Simulation summary

r²SCAN predicts that rhombohedral Cu9LaSc2 (space group R-3m) has a total magnetic moment per atom of 0.00 μB/atom.
HSE06 gives cubic ordered GaSb0.125As0.875 (space group F-43m) a total magnetic moment per atom of 0.00 μB/atom.
HSE06 predicts that monoclinic SSiTe (space group C2/m) has a total magnetic moment per atom of 0.00 μB/atom.
r²SCAN predicts that hexagonal Ga6LaPt4 (space group P-6m2) has a total magnetic moment per atom of 0.00 μB/atom.
r²SCAN gives orthorhombic LiRh3 (space group Imm2) a total magnetic moment per atom of 0.00 μB/atom.
r2SCAN+rVV10 predicts that Cu2SiTe3 (space group Cc) has a total magnetic moment per atom of 0.00 μB/atom.
r2SCAN+rVV10 predicts that Ca16Mg7CuBi16 (space group P1) has a total magnetic moment per atom of 0.00 μB/atom.
r²SCAN predicts that HfF (space group Fm-3m) has a total magnetic moment per atom of 0.00 μB/atom.
HSE06 gives monoclinic Be2Te3Zn (space group Cc) a total magnetic moment per atom of 0.00 μB/atom.
r²SCAN gives orthorhombic Al5Fe6Ga (space group Cmmm) a total magnetic moment per atom of 0.00 μB/atom.
r2SCAN+rVV10 gives cubic lead(II) chloride (space group Fm-3m) a total magnetic moment per atom of 0.00 μB/atom.
HSE06 gives orthorhombic O4SnTi (space group Cmmm) a total magnetic moment per atom of 0.00 μB/atom.
r²SCAN predicts that α-hafnium diantimonide has a total magnetic moment per atom of 0.00 μB/atom.
r2SCANh predicts that monoclinic BiLu7O32Ta8 (space group C2) has a total magnetic moment per atom of 0.00 μB/atom.
r²SCAN predicts that InGeTe2 (space group R-3m) has a total magnetic moment per atom of 0.00 μB/atom.
r2SCAN+rVV10 predicts that cubic CaF6Te (space group Fm-3m) has a total magnetic moment per atom of 0.00 μB/atom.